DFT results

LDA gives a neutral Sn vacancy defect (Vac(Sn)) in LaAg₂Sn₂ [I4/mmm] (25 atoms per supercell, pure elements as reference) (remark: doubtful: it includes the strain energy of another functional's geometry) an E_f of 1.82 eV.